Calculations on an O atom (bonded to 2 Ga and 2 Zn; 2.46 Å from the defect) at interstitial H (charge -1; as H on metal; nearest metals Zn at 1.7 Å, In at 1.9 Å, Zn at 2.6 Å, Ga at 2.8 Å and Ga at 3.0 Å) in amorphous InGaZnO4 (cooled at 270 K/ps) with r2SCAN meta-GGA (remark: such values missed their lab check; a learned potential made the glass; usually not the lowest form at this charge) yield a ¹⁷O quadrupolar coupling constant C_Q of 3.65 MHz and a quadrupole asymmetry parameter η of 0.71. Calculations on an O atom (bonded to 2 Ga and 2 Zn at 1.89 to 2.12 Å) in amorphous In-Ga-Zn oxide (In:Ga:Zn = 1:3:2) (defect-free, quenched sample 3) with r2SCAN with semicore states (remark: such values missed their lab check; a learned potential made the glass) yield a ¹⁷O quadrupolar coupling constant C_Q of -3.69 MHz.